DFT results

Calculations on delafossite CuGaO2 (+0.8% uniaxial strain parallel to [0001]) with MACE-MPA-0 (machine-learned potential) yield an energy relative to the unstrained cell of 0.769 meV/atom and a uniaxial stress, positive in tension of 2.683 GPa.
With rVV10, we obtain for Bi2OS2 (P4/nmm) (+1.5% biaxial strain parallel to (110)) an energy relative to the unstrained cell of 4.343 meV/atom and a mean in-plane stress, positive in tension of 1.959 GPa.
Calculations on Hf2SnS2Se4 (P3m1) (-3% biaxial strain in the (0001) plane) with r²SCAN+D3(BJ) yield an energy relative to the unstrained cell of 22.74 meV/atom and a mean in-plane stress, positive in tension of -5.207 GPa.
Calculations on TiAu4 (I4/m) (+2.4% biaxial strain in the (110) plane) with DFT-r2SCAN yield an energy relative to the unstrained cell of 10.57 meV/atom and a mean in-plane stress, positive in tension of 4.032 GPa.
With SG4, we obtain for Zn5S2Se2Te (R3m) (-1.5% biaxial strain parallel to (10-10)) an energy relative to the unstrained cell of 3.835 meV/atom and a mean in-plane stress, positive in tension of -1.770 GPa.
With SCAN, we obtain for GaAl5PAs5 (P3m1) ((0001) plane strained biaxially by +2.4%, remaining dimensions unchanged) an energy relative to the unstrained cell of 15.17 meV/atom and a mean in-plane stress, positive in tension of 4.264 GPa.
Calculations on Pd (+2.4% uniaxial strain parallel to [110]) with MACE-MPA-0 (machine-learned potential) yield an energy relative to the unstrained cell of 2.968 meV/atom and a uniaxial stress, positive in tension of 2.363 GPa.
Calculations on wurtzite CdS (P6_3mc) (+1.5% strain along the [1-100] axis, no transverse cell relaxation) with PET-OMat-S (machine-learned potential) yield an energy relative to the unstrained cell of 1.413 meV/atom and a uniaxial stress, positive in tension of 1.145 GPa.